{"formula": "Rb2TlYF6", "sg": "Fm-3m", "xc": "r2SCAN0", "computed band-gap energy [eV]": 6.7}
{"formula": "SrBi2S4", "sg": "Pnma", "xc": "r2SCAN+rVV10", "mass per unit volume [g/cc]": 5.85, "energy relative to the most stable decomposition products [meV atom⁻¹]": 1, "energy of cohesion [eV/atom]": 3.81}
{"formula": "TiCoSi", "sg": "Pnma", "xc": "r2SCAN", "G-modulus [GPa]": 106, "Young's modulus [GPa]": 267}
{"formula": "Co2V2O7", "sg": "C2/c", "xc": "r2SCAN+U", "largest site-resolved magnetic moment [μB]": 2.53, "volume magnetization μ0M [T]": 0.00, "ferromagnetic stabilization energy relative to the lowest competing magnetic order [meV per magnetic atom]": -3.5}
{"formula": "Lu2Mg2Co15", "sg": "P-3m1", "xc": "r2SCAN", "formation energy [eV/atom]": 0.0}
{"formula": "Zr2CS", "sg": "R-3m", "xc": "r2SCAN", "G-modulus [GPa]": 120, "Young's modulus [GPa]": 292}
{"formula": "AlGeMoO6", "sg": "Cmmm", "xc": "r2SCAN+U", "magnetic moment [Bohr magnetons per atom]": 0.0}
{"formula": "Ta2Te", "sg": "P4/nmm", "xc": "r2SCAN+rVV10", "magnetic moment [Bohr magnetons per atom]": 0.0}